Simulation summary

[r2SCAN] LaNiIrSn2 in P4/nmm, #129: formation energy from the elements = -0.64 eV per atom
[r2SCAN] Tl2Ti2O5 in C2/m, #12: hole effective mass along c = 1.0 m_0, hole effective mass along the b axis = 2.3 m_0, hole effective mass perpendicular to the bc plane = 4.8 m_0